First-principles data

Crystal & Symmetry & System & Method & Median free path of the heat carriers [nm] & κ-weighted median phonon speed [km s⁻¹] & Thermal-conductivity-weighted median phonon lifetime [ps] \\
\hline
monoclinic MgMn5Se6 & C2/m & temp. 300 K & r²SCAN & 25 & 2.5 & 8.9 \\